Q: What does PBE+D3(BJ) give for α-SnO in P4/nmm (+1.2% biaxial strain in the (001) plane)?
A: The ε_⊥ (normal to the (001) plane) is -0.825 %.

Q: What does DFT (PBEsol) give for WCO4 in F-43m (at p = 1.5 GPa)?
A: The cell parameter a is 7.484 Å, the ρ_calc is 4.118 g/cm3, the nearest-neighbor distance averaged over all atoms is 1.455 Å and the average distance from the C site to its 4 nearest neighbors is 1.372 Å.

Q: What does DFT (PBEsol) give for Sn2Cu3Ag3 in Pmm2 ((001) plane strained biaxially by -0.75%)?
A: The cell parameter a is 4.456 Å, the length of lattice vector b is 5.757 Å, the c is 5.012 Å, the ρ_calc is 9.707 g/cm3, the nearest-neighbor distance averaged over all atoms is 2.729 Å and the shortest bond length from Cu to its first coordination sphere is 2.682 Å.

Q: What does optB86b-vdW give for InH2F in P4/mmm?
A: The D(E) averaged from about 0.2 eV below to about 0.2 eV above E_F is 0.067 states/eV per atom.

Q: What does PET-OMAD-S (machine-learned potential) give for TaGe2 in Fddd?
A: The E_f is -0.31 eV atom⁻¹.

Task: estimate the DFT (PBEsol) result for GaInHgSe4 in Aem2 (at p = 2 GPa).
Answer: cell parameter a 7.945 Å, length of lattice vector b 7.859 Å, c 11.30 Å, ρ_calc 6.597 g/cm3, nearest-neighbor distance averaged over all atoms 2.478 Å and shortest bond length from Se to its first coordination sphere 2.389 Å

Task: estimate the HSE06@PBE result for Hf2BiKO6 in Fm-3m.
Answer: calculated lowest direct bandgap 2.425 eV

Q: What does DFT (PBE) give for L12 Ni3Pt in Pm-3m (remark: without LO-TO splitting)?
A: The highest optical phonon frequency at Γ is 246 1/cm.

Task: estimate the PET-MAD-S 1.6 (machine-learned potential) result for Ag2Li3F5 in Immm ((001) plane strained biaxially by -1.6%).
Answer: cell volume per atom 10.4 Å^3/atom

Q: What does DFT (PBEsol) give for MnFe2Pd3Ni6 in Pm?
A: The magnetic moment is 1.19 μB per atom.

Q: What does MACE-MPA-0 (machine-learned potential) give for antifluorite Ir2P (remark: without LO-TO splitting)?
A: The highest optical phonon frequency at Γ is 299 1/cm.

Q: What does DFT-LDA give for Sc2Ge2Se5 in P-3m1?
A: The E_f is -1.03 eV atom⁻¹.

Q: What does DFT (PBE) give for Ta2WMo2 in Fmmm (-1.5% biaxial strain in the (001) plane)?
A: The D(E) averaged from about 0.2 eV below to about 0.2 eV above E_F is 0.529 states/eV per atom.

Task: estimate the DFT (PBEsol) result for GaAlAsP in Pmm2.
Answer: static dielectric constant ε_0 12.5

Task: estimate the vdW-DF-cx result for Ga2Cd2O5 in P-3m1.
Answer: calculated band gap E_g 0.71 eV

Q: What does PW91 give for SnGe in F-43m (remark: doubtful)?
A: The D(E) averaged from about 0.2 eV below to about 0.2 eV above E_F is 0.057 states/eV per atom.